## C-type vanadium(III) metaphosphate
r²SCAN+U results
ΔE$_f$: -2.47 eV atom⁻¹

## pyrite-type MgSe$_2$, calculated at 600 K
r2SCAN results
median mean free path of heat carriers: 17 nm
median group velocity of heat-carrying phonons: 2.0 km s⁻¹
thermal-conductivity-weighted median phonon lifetime: 8.7 ps